an isolated pair of neutral Y and Zr atoms, lowest electronic state found, spin-unrestricted | scalar-relativistic MP2 (remark: unlike r2SCAN's) | net number of unpaired spins (1.6 Å apart): 1
reaction Ti(N(CH3)2)* → Ti(CH3NCH2)* + H* on Si-terminated C54-TiSi2(111) | RPBE//rev-vdW-DF2 (remark: this method puts whole depositions too far uphill) | reaction energy (each species adsorbed separately): 0.67 eV
beta-gallium(III) oxide in C2/m, Ga vacancy defect complexed with Ga-site Al (VGa–AlGa), charge -1, spin 1, on the Ga site with 4 O at a mean 1.84 Å and the Ga site with 4 O at a mean 1.84 Å, about C2h symmetry, nucleus: Al with 6 O at 1.91 to 1.98 Å, part of the defect, 3.73 Å from the atom with the most spin | r2SCAN on HSE06 geometries | quadrupole coupling eQVzz/h of ²⁷Al: 5.64 MHz | net spin on the atom (in its Voronoi cell): -0.001 electrons
interstitial molecular O<sub>2</sub> in amorphous InGaZnO<sub>4</sub> quenched at 3 K/ps, void-adjacent site, q = 0 geometry: triplet O<sub>2</sub>, d(O–Zn) = 2.43 Å, no metal bond on the second O | r2SCAN meta-GGA (remark: a learned potential made the glass; not checked against measurements, and a related check on crystals missed; one site in one model) | transition level below conduction band (-1/-2): 0.43 eV